Q: What does DFT (PBEsol) give for tetragonal CoNiPt₂ (space group No. 139)?
A: The energy of mixing from CoPt and NiPt in the P4/mmm structure is -4.126 meV/atom, the Poisson's ratio (Hill average) is 0.300, the longitudinal speed of sound in a polycrystal is 5.003 km/s, the transverse speed of sound in a polycrystal is 2.676 km/s and the elastic Debye temperature is 379.6 K.